Relaxed structures from a DFT study of the reaction SiCl4(g) → SiCl3* + Cl* (dissociative adsorption) at two neighbouring rebonded atoms at a step's foot (bare Si and bare Si) on otherwise H-covered Si(001)-2×1 with rebonded SB steps

They can include metastable forms and reference structures, such as a clean host or a free molecule. Learned potentials proposed many of the starting structures, and made any amorphous part.

A slab (Cl4H90Si205), relaxed in r2SCAN+rVV10 with the first 128 atoms held:
299
Lattice="15.3748 0 0 0 30.7495 0 0 0 27.5" pbc="T T F"
H 1.922 0.789 6
H 5.766 0.789 6
H 9.609 0.789 6
H 13.453 0.789 6
H 1.922 3.055 6
H 5.766 3.055 6
H 9.609 3.055 6
H 13.453 3.055 6
H 1.922 4.633 6
H 5.766 4.633 6
H 9.609 4.633 6
H 13.453 4.633 6
H 1.922 6.899 6
H 5.766 6.899 6
H 9.609 6.899 6
H 13.453 6.899 6
H 1.922 8.476 6
H 5.766 8.476 6
H 9.609 8.476 6
H 13.453 8.476 6
H 1.922 10.742 6
H 5.766 10.742 6
H 9.609 10.742 6
H 13.453 10.742 6
H 1.922 12.32 6
H 5.766 12.32 6
H 9.609 12.32 6
H 13.453 12.32 6
H 1.922 14.586 6
H 5.766 14.586 6
H 9.609 14.586 6
H 13.453 14.586 6
H 1.922 16.164 6
H 5.766 16.164 6
H 9.609 16.164 6
H 13.453 16.164 6
H 1.922 18.43 6
H 5.766 18.43 6
H 9.609 18.43 6
H 13.453 18.43 6
H 1.922 20.007 6
H 5.766 20.007 6
H 9.609 20.007 6
H 13.453 20.007 6
H 1.922 22.273 6
H 5.766 22.273 6
H 9.609 22.273 6
H 13.453 22.273 6
H 1.922 23.851 6
H 5.766 23.851 6
H 9.609 23.851 6
H 13.453 23.851 6
H 1.922 26.117 6
H 5.766 26.117 6
H 9.609 26.117 6
H 13.453 26.117 6
H 1.922 27.695 6
H 5.766 27.695 6
H 9.609 27.695 6
H 13.453 27.695 6
H 1.922 29.961 6
H 5.766 29.961 6
H 9.609 29.961 6
H 13.453 29.961 6
Si 1.922 1.922 6.968
Si 5.766 1.922 6.968
Si 9.609 1.922 6.968
Si 13.453 1.922 6.968
Si 1.922 5.766 6.968
Si 5.766 5.766 6.968
Si 9.609 5.766 6.968
Si 13.453 5.766 6.968
Si 1.922 9.609 6.968
Si 5.766 9.609 6.968
Si 9.609 9.609 6.968
Si 13.453 9.609 6.968
Si 1.922 13.453 6.968
Si 5.766 13.453 6.968
Si 9.609 13.453 6.968
Si 13.453 13.453 6.968
Si 1.922 17.297 6.968
Si 5.766 17.297 6.968
Si 9.609 17.297 6.968
Si 13.453 17.297 6.968
Si 1.922 21.14 6.968
Si 5.766 21.14 6.968
Si 9.609 21.14 6.968
Si 13.453 21.14 6.968
Si 1.922 24.984 6.968
Si 5.766 24.984 6.968
Si 9.609 24.984 6.968
Si 13.453 24.984 6.968
Si 1.922 28.828 6.968
Si 5.766 28.828 6.968
Si 9.609 28.828 6.968
Si 13.453 28.828 6.968
Si 0 1.922 8.327
Si 3.844 1.922 8.327
Si 7.687 1.922 8.327
Si 11.531 1.922 8.327
Si 0 5.766 8.327
Si 3.844 5.766 8.327
Si 7.687 5.766 8.327
Si 11.531 5.766 8.327
Si 0 9.609 8.327
Si 3.844 9.609 8.327
Si 7.687 9.609 8.327
Si 11.531 9.609 8.327
Si 0 13.453 8.327
Si 3.844 13.453 8.327
Si 7.687 13.453 8.327
Si 11.531 13.453 8.327
Si 0 17.297 8.327
Si 3.844 17.297 8.327
Si 7.687 17.297 8.327
Si 11.531 17.297 8.327
Si 0 21.14 8.327
Si 3.844 21.14 8.327
Si 7.687 21.14 8.327
Si 11.531 21.14 8.327
Si 0 24.984 8.327
Si 3.844 24.984 8.327
Si 7.687 24.984 8.327
Si 11.531 24.984 8.327
Si 0 28.828 8.327
Si 3.844 28.828 8.327
Si 7.687 28.828 8.327
Si 11.531 28.828 8.327
Si 0 3.844 9.63
Si 3.844 3.844 9.63
Si 7.688 3.844 9.631
Si 11.531 3.844 9.631
Si 3.861 11.53 9.606
Si 7.669 11.526 9.613
Si 11.549 11.524 9.623
Si 15.353 11.525 9.615
Si 3.863 26.911 9.616
Si 7.668 26.911 9.616
Si 11.551 26.911 9.616
Si 15.355 26.911 9.616
Si 3.87 15.38 9.671
Si 7.659 15.382 9.667
Si 11.555 15.38 9.671
Si 15.354 15.382 9.666
Si 3.877 19.218 9.711
Si 7.655 19.218 9.711
Si 11.564 19.218 9.711
Si 15.342 19.218 9.711
Si 3.868 23.057 9.669
Si 7.662 23.056 9.669
Si 11.556 23.057 9.669
Si 15.35 23.057 9.669
Si 3.844 7.714 9.788
Si 7.688 7.718 9.795
Si 11.535 7.718 9.796
Si 15.371 7.718 9.796
Si 3.846 30.719 9.795
Si 7.685 30.719 9.795
Si 11.533 30.719 9.795
Si 15.373 30.719 9.795
Si 1.922 3.844 10.944
Si 5.766 3.844 10.945
Si 9.61 3.844 10.947
Si 13.453 3.843 10.945
Si 1.924 11.503 10.859
Si 9.603 11.496 10.88
Si 5.762 11.593 10.942
Si 1.922 26.94 10.869
Si 9.609 26.94 10.869
Si 13.454 11.575 10.968
Si 1.923 15.382 10.954
Si 9.603 15.384 10.952
Si 1.922 19.218 11.007
Si 9.609 19.218 11.007
Si 1.922 23.056 10.953
Si 9.609 23.056 10.953
Si 5.765 26.858 10.958
Si 13.453 26.857 10.958
Si 5.767 15.429 11.077
Si 13.459 15.433 11.067
Si 5.766 23.009 11.073
Si 13.453 23.009 11.073
Si 9.614 7.75 11.239
Si 1.924 7.754 11.228
Si 5.762 7.768 11.233
Si 5.766 19.218 11.175
Si 13.453 19.219 11.174
Si 1.922 30.679 11.235
Si 5.766 30.66 11.246
Si 9.609 30.68 11.234
Si 13.453 30.659 11.245
Si 13.451 7.774 11.252
Si 1.923 13.394 12.161
Si 9.593 13.398 12.164
Si 1.922 25.043 12.161
Si 9.609 25.043 12.161
Si 5.769 13.47 12.343
Si 13.47 13.477 12.33
Si 1.923 17.269 12.305
Si 9.609 17.27 12.307
Si 1.922 21.168 12.304
Si 9.609 21.168 12.304
Si 5.766 24.967 12.338
Si 13.453 24.967 12.338
Si 1.922 2.01 12.429
Si 5.766 2.004 12.427
Si 9.609 2.009 12.429
Si 13.454 2.002 12.426
Si 1.922 5.677 12.429
Si 5.766 5.683 12.429
Si 9.611 5.674 12.438
Si 13.452 5.68 12.432
Si 1.93 9.849 12.501
Si 9.603 9.839 12.54
Si 5.742 9.876 12.513
Si 1.922 28.588 12.525
Si 9.609 28.588 12.525
Si 13.466 9.873 12.582
Si 5.767 17.273 12.559
Si 13.454 17.273 12.557
Si 5.766 21.165 12.556
Si 13.453 21.165 12.556
Si 5.765 28.558 12.56
Si 13.453 28.557 12.559
Si 11.476 13.174 13.538
Si -0.001 2.638 13.642
Si 3.846 2.64 13.642
Si 7.686 2.64 13.644
Si 11.533 2.634 13.641
Si 0 5.049 13.644
Si 3.845 5.051 13.643
Si 7.685 5.053 13.649
Si 0.069 13.129 13.574
Si 3.782 13.13 13.566
Si 7.746 13.13 13.589
Si 0.063 25.303 13.567
Si 3.781 25.303 13.567
Si 7.75 25.303 13.567
Si 11.469 25.304 13.567
Si 11.534 5.044 13.651
Si 0.053 10.628 13.736
Si 3.82 10.631 13.726
Si 7.669 10.61 13.708
Si 11.508 10.687 13.717
Si 0.024 27.802 13.736
Si 3.82 27.802 13.737
Si 7.711 27.802 13.737
Si 11.507 27.802 13.736
Si 0.117 17.178 13.805
Si 3.729 17.179 13.805
Si 7.804 17.179 13.81
Si 11.416 17.183 13.806
Si 0.116 21.256 13.804
Si 3.729 21.255 13.804
Si 7.803 21.256 13.804
Si 11.416 21.258 13.803
Si 0.715 15.065 14.904
Si 3.135 15.064 14.901
Si 8.405 15.067 14.915
Si 10.826 15.073 14.907
Si 0.712 23.369 14.9
Si 3.132 23.369 14.9
Si 8.399 23.37 14.9
Si 10.819 23.371 14.9
H 0 2.111 15.039
H 3.844 2.113 15.039
H 7.686 2.111 15.04
H 11.532 2.105 15.037
H 0.001 5.576 15.041
H 3.844 5.578 15.04
H 7.685 5.579 15.046
Si 0.715 19.217 14.981
Si 3.129 19.217 14.981
Si 8.403 19.22 14.982
Si 10.818 19.222 14.98
H 11.536 5.561 15.05
H 0.143 10.11 15.128
H 3.813 10.124 15.128
H 0.039 28.293 15.146
H 3.804 28.294 15.146
H 7.727 28.294 15.146
H 11.492 28.293 15.146
Cl 7.511 9.782 15.611
Si 11.449 10.339 16.016
H 0.229 15.064 16.316
H 3.622 15.064 16.313
H 7.921 15.067 16.328
H 11.325 15.056 16.314
H 0.227 23.368 16.313
H 3.616 23.369 16.314
H 7.914 23.37 16.313
H 11.304 23.37 16.313
H 0.222 19.218 16.391
H 3.623 19.218 16.391
H 7.91 19.221 16.392
H 11.313 19.221 16.39
Cl 10.936 8.436 16.565
Cl 13.274 10.766 16.854
Cl 10.137 11.668 16.876

A slab (Cl4H90Si205), relaxed in r2SCAN+rVV10 with the first 128 atoms held:
299
Lattice="15.3748 0 0 0 30.7495 0 0 0 27.5" pbc="T T F"
H 1.922 0.789 6
H 5.766 0.789 6
H 9.609 0.789 6
H 13.453 0.789 6
H 1.922 3.055 6
H 5.766 3.055 6
H 9.609 3.055 6
H 13.453 3.055 6
H 1.922 4.633 6
H 5.766 4.633 6
H 9.609 4.633 6
H 13.453 4.633 6
H 1.922 6.899 6
H 5.766 6.899 6
H 9.609 6.899 6
H 13.453 6.899 6
H 1.922 8.476 6
H 5.766 8.476 6
H 9.609 8.476 6
H 13.453 8.476 6
H 1.922 10.742 6
H 5.766 10.742 6
H 9.609 10.742 6
H 13.453 10.742 6
H 1.922 12.32 6
H 5.766 12.32 6
H 9.609 12.32 6
H 13.453 12.32 6
H 1.922 14.586 6
H 5.766 14.586 6
H 9.609 14.586 6
H 13.453 14.586 6
H 1.922 16.164 6
H 5.766 16.164 6
H 9.609 16.164 6
H 13.453 16.164 6
H 1.922 18.43 6
H 5.766 18.43 6
H 9.609 18.43 6
H 13.453 18.43 6
H 1.922 20.007 6
H 5.766 20.007 6
H 9.609 20.007 6
H 13.453 20.007 6
H 1.922 22.273 6
H 5.766 22.273 6
H 9.609 22.273 6
H 13.453 22.273 6
H 1.922 23.851 6
H 5.766 23.851 6
H 9.609 23.851 6
H 13.453 23.851 6
H 1.922 26.117 6
H 5.766 26.117 6
H 9.609 26.117 6
H 13.453 26.117 6
H 1.922 27.695 6
H 5.766 27.695 6
H 9.609 27.695 6
H 13.453 27.695 6
H 1.922 29.961 6
H 5.766 29.961 6
H 9.609 29.961 6
H 13.453 29.961 6
Si 1.922 1.922 6.968
Si 5.766 1.922 6.968
Si 9.609 1.922 6.968
Si 13.453 1.922 6.968
Si 1.922 5.766 6.968
Si 5.766 5.766 6.968
Si 9.609 5.766 6.968
Si 13.453 5.766 6.968
Si 1.922 9.609 6.968
Si 5.766 9.609 6.968
Si 9.609 9.609 6.968
Si 13.453 9.609 6.968
Si 1.922 13.453 6.968
Si 5.766 13.453 6.968
Si 9.609 13.453 6.968
Si 13.453 13.453 6.968
Si 1.922 17.297 6.968
Si 5.766 17.297 6.968
Si 9.609 17.297 6.968
Si 13.453 17.297 6.968
Si 1.922 21.14 6.968
Si 5.766 21.14 6.968
Si 9.609 21.14 6.968
Si 13.453 21.14 6.968
Si 1.922 24.984 6.968
Si 5.766 24.984 6.968
Si 9.609 24.984 6.968
Si 13.453 24.984 6.968
Si 1.922 28.828 6.968
Si 5.766 28.828 6.968
Si 9.609 28.828 6.968
Si 13.453 28.828 6.968
Si 0 1.922 8.327
Si 3.844 1.922 8.327
Si 7.687 1.922 8.327
Si 11.531 1.922 8.327
Si 0 5.766 8.327
Si 3.844 5.766 8.327
Si 7.687 5.766 8.327
Si 11.531 5.766 8.327
Si 0 9.609 8.327
Si 3.844 9.609 8.327
Si 7.687 9.609 8.327
Si 11.531 9.609 8.327
Si 0 13.453 8.327
Si 3.844 13.453 8.327
Si 7.687 13.453 8.327
Si 11.531 13.453 8.327
Si 0 17.297 8.327
Si 3.844 17.297 8.327
Si 7.687 17.297 8.327
Si 11.531 17.297 8.327
Si 0 21.14 8.327
Si 3.844 21.14 8.327
Si 7.687 21.14 8.327
Si 11.531 21.14 8.327
Si 0 24.984 8.327
Si 3.844 24.984 8.327
Si 7.687 24.984 8.327
Si 11.531 24.984 8.327
Si 0 28.828 8.327
Si 3.844 28.828 8.327
Si 7.687 28.828 8.327
Si 11.531 28.828 8.327
Si 0 3.844 9.63
Si 3.844 3.844 9.63
Si 7.688 3.844 9.63
Si 11.531 3.843 9.63
Si 3.863 11.527 9.614
Si 7.669 11.525 9.62
Si 11.548 11.525 9.621
Si 15.358 11.527 9.613
Si 3.863 26.911 9.616
Si 7.668 26.911 9.616
Si 11.551 26.911 9.616
Si 15.355 26.911 9.616
Si 3.868 15.381 9.668
Si 7.66 15.381 9.667
Si 11.557 15.381 9.668
Si 15.351 15.381 9.667
Si 3.876 19.218 9.711
Si 7.654 19.218 9.711
Si 11.564 19.218 9.711
Si 15.342 19.218 9.711
Si 3.868 23.056 9.669
Si 7.662 23.057 9.669
Si 11.556 23.057 9.669
Si 15.35 23.056 9.669
Si 0 7.717 9.792
Si 3.845 7.717 9.793
Si 7.684 7.717 9.793
Si 11.533 7.717 9.793
Si 3.846 30.719 9.794
Si 7.685 30.719 9.795
Si 11.533 30.719 9.795
Si 15.373 30.719 9.795
Si 1.922 3.843 10.944
Si 5.766 3.843 10.944
Si 9.609 3.842 10.944
Si 13.453 3.843 10.944
Si 1.922 11.497 10.867
Si 9.607 11.493 10.886
Si 9.608 15.388 10.948
Si 1.922 26.94 10.869
Si 9.609 26.94 10.869
Si 5.766 11.579 10.959
Si 13.454 11.58 10.956
Si 1.922 15.38 10.954
Si 1.922 19.218 11.007
Si 9.609 19.22 11.006
Si 1.922 23.056 10.953
Si 9.609 23.057 10.953
Si 5.765 26.857 10.958
Si 13.453 26.857 10.958
Si 5.763 15.429 11.073
Si 13.456 15.431 11.071
Si 5.765 23.009 11.073
Si 13.453 23.009 11.073
Si 1.923 7.757 11.233
Si 5.765 7.775 11.243
Si 9.609 7.751 11.232
Si 13.455 7.773 11.24
Si 5.765 19.218 11.175
Si 13.453 19.219 11.174
Si 1.922 30.679 11.234
Si 5.765 30.659 11.245
Si 9.609 30.679 11.234
Si 13.453 30.659 11.245
Si 1.922 13.393 12.161
Si 9.606 13.404 12.156
Si 1.922 25.043 12.161
Si 9.609 25.043 12.161
Si 5.76 13.472 12.338
Si 13.461 13.473 12.334
Si 1.921 17.268 12.305
Si 9.609 17.271 12.305
Si 1.922 21.167 12.304
Si 9.609 21.169 12.304
Si 5.766 24.966 12.338
Si 13.453 24.967 12.338
Si 1.922 2.009 12.428
Si 5.766 2.003 12.426
Si 9.609 2.009 12.429
Si 13.453 2.003 12.427
Si 1.922 5.677 12.428
Si 5.765 5.683 12.426
Si 9.609 5.674 12.429
Si 13.453 5.683 12.426
Si 1.922 9.848 12.523
Si 9.605 9.824 12.542
Si 13.463 9.869 12.55
Si 1.922 28.588 12.525
Si 9.609 28.588 12.525
Si 5.762 9.872 12.557
Si 5.765 17.272 12.557
Si 13.453 17.273 12.556
Si 5.765 21.165 12.556
Si 13.453 21.165 12.556
Si 5.765 28.557 12.559
Si 13.453 28.557 12.559
Si 11.471 13.155 13.549
Si -0.001 2.638 13.642
Si 3.845 2.638 13.642
Si 7.686 2.638 13.642
Si 11.533 2.639 13.642
Si -0.001 5.049 13.642
Si 3.845 5.049 13.642
Si 7.685 5.049 13.642
Si 11.533 5.05 13.642
Si 0.064 13.129 13.569
Si 3.779 13.131 13.569
Si 7.748 13.15 13.561
Si 0.062 25.303 13.567
Si 3.781 25.303 13.567
Si 7.75 25.303 13.567
Si 11.469 25.304 13.567
Si 0.026 10.63 13.736
Si 3.819 10.631 13.735
Si 7.704 10.649 13.704
Si 11.516 10.659 13.668
Si 0.024 27.802 13.736
Si 3.82 27.802 13.736
Si 7.711 27.802 13.736
Si 11.507 27.802 13.736
Si 0.115 17.18 13.805
Si 3.727 17.18 13.805
Si 7.803 17.182 13.806
Si 11.415 17.183 13.804
Si 0.115 21.256 13.804
Si 3.728 21.256 13.804
Si 7.803 21.257 13.804
Si 11.416 21.258 13.803
Si 0.71 15.065 14.902
Si 3.131 15.065 14.902
Si 8.402 15.071 14.905
Si 10.823 15.071 14.901
Si 0.711 23.369 14.9
Si 3.132 23.369 14.9
Si 8.399 23.37 14.901
Si 10.819 23.371 14.901
H 0 2.112 15.04
H 3.844 2.112 15.039
H 7.686 2.111 15.039
H 11.532 2.113 15.04
H -0.001 5.576 15.039
H 3.845 5.575 15.039
H 7.687 5.575 15.04
H 11.532 5.577 15.04
Si 0.714 19.218 14.981
Si 3.129 19.218 14.981
Si 8.402 19.221 14.981
Si 10.817 19.221 14.981
H 0.042 10.137 15.145
H 3.802 10.14 15.144
H 0.04 28.293 15.146
H 3.804 28.293 15.146
H 7.727 28.293 15.146
H 11.492 28.294 15.146
H 0.223 15.063 16.315
H 3.615 15.066 16.316
H 7.917 15.066 16.318
H 11.314 15.067 16.312
H 0.227 23.369 16.314
H 3.616 23.369 16.314
H 7.915 23.37 16.314
H 11.304 23.37 16.314
H 0.221 19.219 16.391
H 3.622 19.218 16.391
H 7.909 19.221 16.391
H 11.311 19.22 16.39
Cl 13.309 12.346 16.798
Cl 10.041 11.788 17.002
Cl 12.179 9.262 17.195
Si 11.869 11.206 17.656
Cl 11.953 11.439 19.662
